{"compound": "Sb₂Se", "space_group": "P-3m1", "system": "neutral native selenium interstitial (Seᵢ), 36-atom cell, Se-rich", "method": "r²SCAN+D3(BJ)-ATM+SOC", "remark": "doubtful: it includes the strain energy of another functional's geometry", "energy of formation [eV]": 1.5}
{"compound": "In₄AlP₄Sb", "space_group": "Imm2", "system": "neutral native aluminum interstitial (Alᵢ), 30-atom cell, from the pure elements", "method": "SevenNet-l3i5 (machine-learned potential)", "energy of formation [eV]": 1.9}